Simulation summary

When extra O atom at an interstitial site near the SiO2/Si3N4 interface (amorphous Si3N4 layer, 1.5 Å away from interface 2, bonded to 3 silicon atom(s) when the charge is +2 and 2 when it is -2) is calculated with r2SCAN meta-GGA (remark: one site in one model; shallow levels aren't counted; the defect moves or rebonds away from this site; its depth differs with its charge), the stable charge with the Fermi level at the VBM of amorphous Si3N4 is 0.00 e and the stable charge with the Fermi level at the CBM of amorphous Si3N4 is -2 e.